Calculated properties

formula; symmetry; method; remark; result
CoRu7; Fm-3m; PET-OMat-S (machine-learned potential); -; "VRH shear modulus G 164.6 GPa; Hill Young's modulus E_H 413.2 GPa; elastic stiffness coefficient c11 422.4 GPa; elastic stiffness coefficient c12 211.1 GPa; elastic stiffness coefficient c44 221.5 GPa; ν (Hill average) 0.255"
Ta3Nb3As3Sb2P; C2; GGA-PBEsol; -; "VRH shear modulus G 86.22 GPa; Hill Young's modulus E_H 221.2 GPa; largest normal-mode wavenumber at the simulation cell's Brillouin-zone center 360.7 1/cm; alloy formation enthalpy from the Imm2 parent compounds TaNbAsP and TaNbAsSb 37.70 meV/atom; ν (Hill average) 0.283; longitudinal sound velocity v_l (polycrystalline) 5.301 km s⁻¹"
Cu3AuAg; C2/c; EAM (force field); -; "VRH shear modulus G 24.26 GPa; Hill Young's modulus E_H 68.19 GPa; largest normal-mode wavenumber at the simulation cell's Brillouin-zone center 210.1 1/cm; alloy formation enthalpy from the Immm parent compounds Au4Ag and Cu4Ag -64.64 meV/atom; ν (Hill average) 0.405; longitudinal sound velocity v_l (polycrystalline) 3.629 km s⁻¹"
LiNbO3-type magnesium titanium trioxide; R3c; rigid-ion Morse (force field); -; "VRH shear modulus G 103.7 GPa; Hill Young's modulus E_H 264.2 GPa; elastic stiffness coefficient c11 344.7 GPa; elastic stiffness coefficient c12 127.0 GPa; elastic stiffness coefficient c13 119.3 GPa; elastic stiffness coefficient c33 333.0 GPa"
CaOCl; C2/m; rVV10; -; "VRH shear modulus G 14.91 GPa; Hill Young's modulus E_H 38.72 GPa; ν (Hill average) 0.298"
Rh2Cd3AuZn6; I4mm; PET-OMat-S (machine-learned potential); -; "VRH shear modulus G 20.80 GPa; Hill Young's modulus E_H 57.58 GPa; largest normal-mode wavenumber at the simulation cell's Brillouin-zone center 217.9 1/cm; ν (Hill average) 0.384; longitudinal sound velocity v_l (polycrystalline) 3.414 km s⁻¹; transverse elastic wave velocity in the polycrystal 1.481 km s⁻¹"
MgVI4; R-3m; rVV10; -; "VRH shear modulus G 11.46 GPa; Hill Young's modulus E_H 29.26 GPa; elastic stiffness coefficient c11 53.51 GPa; elastic stiffness coefficient c12 16.49 GPa; elastic stiffness coefficient c13 9.87 GPa; elastic stiffness coefficient c33 28.44 GPa"
Hg2Zn2Se3S; C2; PET-OMAD-S (machine-learned potential); -; "VRH shear modulus G 20.97 GPa; Hill Young's modulus E_H 56.19 GPa; largest normal-mode wavenumber at the simulation cell's Brillouin-zone center 298.8 1/cm; alloy formation enthalpy from the I-42d parent compounds HgZnS2 and HgZnSe2 3.087 meV/atom; ν (Hill average) 0.340; longitudinal sound velocity v_l (polycrystalline) 3.560 km s⁻¹"
Ag2PbSiS2Se2; C2; PET-MAD-S 1.6 (machine-learned potential); -; "VRH shear modulus G 12.63 GPa; Hill Young's modulus E_H 33.99 GPa; ν (Hill average) 0.346; longitudinal sound velocity v_l (polycrystalline) 3.028 km s⁻¹; transverse elastic wave velocity in the polycrystal 1.469 km s⁻¹; Θ_D (elastic) 170.7 K"
ordered CaAl0.5Ga0.5SbO5; C2; MACE-MPA-0 (machine-learned potential); doubtful: the cell is unstable against strain in DFT; "VRH shear modulus G 47.33 GPa; Hill Young's modulus E_H 123.1 GPa; ν (Hill average) 0.301; longitudinal sound velocity v_l (polycrystalline) 6.006 km s⁻¹; transverse elastic wave velocity in the polycrystal 3.206 km s⁻¹; Θ_D (elastic) 452.6 K"
Hf3VCN3; I4mm; PET-OMat-S (machine-learned potential); not the ground state; "VRH shear modulus G 150.7 GPa; Hill Young's modulus E_H 374.0 GPa; elastic stiffness coefficient c11 514.1 GPa; elastic stiffness coefficient c12 114.0 GPa; elastic stiffness coefficient c13 119.4 GPa; elastic stiffness coefficient c33 434.8 GPa"
In5NP2As2; R3m; GGA-PBEsol; -; "VRH shear modulus G 27.38 GPa; Hill Young's modulus E_H 72.22 GPa; elastic stiffness coefficient c11 104.6 GPa; elastic stiffness coefficient c12 48.51 GPa; elastic stiffness coefficient c13 41.22 GPa; elastic stiffness coefficient c33 128.1 GPa"
NiAuAl2; R3m; EAM (force field); doubtful: it relaxed to a cell whose proportions differ from the given one's by over 8%; "VRH shear modulus G 32.35 GPa; Hill Young's modulus E_H 88.37 GPa; elastic stiffness coefficient c11 168.4 GPa; elastic stiffness coefficient c12 95.78 GPa; elastic stiffness coefficient c13 77.90 GPa; elastic stiffness coefficient c33 152.6 GPa"
Ti2CP; P63/mmc; MACE-MPA-0 (machine-learned potential); -; "VRH shear modulus G 121.2 GPa; Hill Young's modulus E_H 301.1 GPa; elastic stiffness coefficient c11 310.0 GPa; elastic stiffness coefficient c12 99.71 GPa; elastic stiffness coefficient c13 148.0 GPa; elastic stiffness coefficient c33 364.8 GPa"
ordered CdS0.25Te0.25Se0.5; Pc; Stillinger-Weber (force field); -; "VRH shear modulus G 29.70 GPa; Hill Young's modulus E_H 74.91 GPa; largest normal-mode wavenumber at the simulation cell's Brillouin-zone center 345.5 1/cm; alloy formation enthalpy from the Pmn21 parent compounds Cd4SSe3 and Cd4STe3 6.751 meV/atom; ν (Hill average) 0.261; longitudinal sound velocity v_l (polycrystalline) 4.047 km s⁻¹"
Na4TlI5; Immm; PET-MAD-S 1.6 (machine-learned potential); -; "VRH shear modulus G 8.55 GPa; Hill Young's modulus E_H 22.02 GPa; ν (Hill average) 0.288; longitudinal sound velocity v_l (polycrystalline) 2.562 km s⁻¹; transverse elastic wave velocity in the polycrystal 1.399 km s⁻¹; Θ_D (elastic) 141.5 K"
NbPt6Sn; P4/mmm; MACE-MPA-0 (machine-learned potential); -; "VRH shear modulus G 60.44 GPa; Hill Young's modulus E_H 165.5 GPa; elastic stiffness coefficient c11 301.5 GPa; elastic stiffness coefficient c12 175.6 GPa; elastic stiffness coefficient c13 169.8 GPa; elastic stiffness coefficient c33 271.8 GPa"
Lu2ScSn3O6; C2/m; SevenNet-l3i5 (machine-learned potential); -; "VRH shear modulus G 50.44 GPa; Hill Young's modulus E_H 130.7 GPa; largest normal-mode wavenumber at the simulation cell's Brillouin-zone center 543.8 1/cm; alloy formation enthalpy from the R-3m parent compounds ScSnO2 and LuSnO2 -1.012 meV/atom; ν (Hill average) 0.295; longitudinal sound velocity v_l (polycrystalline) 4.870 km s⁻¹"
delafossite silver indium oxide; R-3m; GGA-PBEsol; doubtful: it relaxed to a cell whose proportions differ from the given one's by over 8%; "VRH shear modulus G 31.53 GPa; Hill Young's modulus E_H 87.21 GPa; largest normal-mode wavenumber at the simulation cell's Brillouin-zone center 600.8 1/cm; ν (Hill average) 0.383"
ordered LaGaTe0.5Se1.5; Pm; PET-OMat-S (machine-learned potential); -; "VRH shear modulus G 32.33 GPa; Hill Young's modulus E_H 80.75 GPa; largest normal-mode wavenumber at the simulation cell's Brillouin-zone center 196.0 1/cm; alloy formation enthalpy from the Pmc21 parent compounds LaGaSe2 and LaGaTe2 3.537 meV/atom; ν (Hill average) 0.249; longitudinal sound velocity v_l (polycrystalline) 3.955 km s⁻¹"
KLaO2; P63/mmc; GGA-PBEsol; -; "VRH shear modulus G 32.79 GPa; Hill Young's modulus E_H 85.06 GPa; elastic stiffness coefficient c11 162.0 GPa; elastic stiffness coefficient c12 59.93 GPa; elastic stiffness coefficient c13 27.90 GPa"
In5GaP5Bi; Pmm2; GFN1-xTB (tight binding); -; "VRH shear modulus G 18.90 GPa; Hill Young's modulus E_H 51.50 GPa; ν (Hill average) 0.362; longitudinal sound velocity v_l (polycrystalline) 4.175 km s⁻¹; transverse elastic wave velocity in the polycrystal 1.940 km s⁻¹; Θ_D (elastic) 214.8 K"
Sr2TeCl2; P-3m1; WC; -; "VRH shear modulus G 17.24 GPa; Hill Young's modulus E_H 44.73 GPa; elastic stiffness coefficient c11 55.95 GPa; elastic stiffness coefficient c12 27.05 GPa; elastic stiffness coefficient c13 28.78 GPa"
Ta2W2Mo; I4mm; SevenNet-l3i5 (machine-learned potential); -; "VRH shear modulus G 62.10 GPa; Hill Young's modulus E_H 172.5 GPa; elastic stiffness coefficient c11 333.4 GPa; elastic stiffness coefficient c12 223.6 GPa; elastic stiffness coefficient c13 221.1 GPa; elastic stiffness coefficient c33 335.9 GPa"
ordered Hg0.75Cd0.25Se0.5Te0.5; Pmm2; Stillinger-Weber (force field); -; "VRH shear modulus G 17.92 GPa; Hill Young's modulus E_H 47.66 GPa; ν (Hill average) 0.330; longitudinal sound velocity v_l (polycrystalline) 3.047 km s⁻¹; transverse elastic wave velocity in the polycrystal 1.536 km s⁻¹; Θ_D (elastic) 163.6 K"
VCu2; Immm; MACE-MPA-0 (machine-learned potential); -; "VRH shear modulus G 56.00 GPa; Hill Young's modulus E_H 149.3 GPa; ν (Hill average) 0.334; longitudinal sound velocity v_l (polycrystalline) 5.327 km s⁻¹; transverse elastic wave velocity in the polycrystal 2.662 km s⁻¹; Θ_D (elastic) 383.4 K"
KH4WNS4; I-4; rVV10; -; "VRH shear modulus G 3.11 GPa; Hill Young's modulus E_H 8.72 GPa; elastic stiffness coefficient c11 17.44 GPa; elastic stiffness coefficient c12 13.71 GPa; elastic stiffness coefficient c13 10.86 GPa"
Hg3S2Se; Cmc21; GGA-PBEsol; -; "VRH shear modulus G 14.94 GPa; Hill Young's modulus E_H 41.20 GPa; ν (Hill average) 0.379; longitudinal sound velocity v_l (polycrystalline) 3.137 km s⁻¹; transverse elastic wave velocity in the polycrystal 1.385 km s⁻¹; Θ_D (elastic) 156.2 K"
ordered Bi2Te0.5Se2.5; Cm; rVV10; -; "VRH shear modulus G 20.63 GPa; Hill Young's modulus E_H 52.06 GPa; largest normal-mode wavenumber at the simulation cell's Brillouin-zone center 162.7 1/cm; alloy formation enthalpy from the R-3m parent compounds Bi2Te3 and Bi2Se3 -1.587 meV/atom; ν (Hill average) 0.262"
Mg5Se4Te; R3m; PET-OMat-S (machine-learned potential); -; "VRH shear modulus G 14.51 GPa; Hill Young's modulus E_H 38.99 GPa; elastic stiffness coefficient c11 65.01 GPa; elastic stiffness coefficient c12 31.59 GPa; elastic stiffness coefficient c13 27.60 GPa; elastic stiffness coefficient c33 70.25 GPa"
HfRuCoGa; F-43m; HSE; -; "VRH shear modulus G 121.0 GPa; Hill Young's modulus E_H 304.0 GPa; elastic stiffness coefficient c11 359.9 GPa; elastic stiffness coefficient c12 132.1 GPa; elastic stiffness coefficient c44 125.9 GPa; ν (Hill average) 0.256"
In3AlAs2Bi2; P3m1; GGA-PBEsol; -; "VRH shear modulus G 16.70 GPa; Hill Young's modulus E_H 44.54 GPa; elastic stiffness coefficient c11 65.42 GPa; elastic stiffness coefficient c12 33.99 GPa; elastic stiffness coefficient c13 29.84 GPa; elastic stiffness coefficient c33 85.10 GPa"